First-principles data

Ti₂Mo₂C₃ [C2/m] was studied in r2SCAN, where its density equals 6.78 g/cm³, its energy above competing phases equals 35 meV/atom, its cohesive energy equals 6.83 eV/atom and its states at Fermi level equals 0.35 per eV per atom.